First-principles data

Task: estimate the GGA-PBEsol result for BeCuAs (#166).
Answer: mean electron effective mass 0.37 m_e

Q: What does HSE06 hybrid DFT give for Cd₄Pt₂InAl (#187) (same cell size and shape as Mg₄Pt₂InAl)?
A: The density of states within about 0.2 eV of the Fermi level is 0.195 states/eV per atom.

Task: estimate the rVV10 result for ordered W₀.₂₅Mo₀.₇₅S₂ (#187) (applied [11̄00]–[0001] shear of +1.12%).
Answer: computed smallest direct gap 1.414 eV

Task: estimate the WC result for RuNiGaSi (#47) (same cell size and shape as RuNiGaAl).
Answer: net magnetic moment 0.0 μB/atom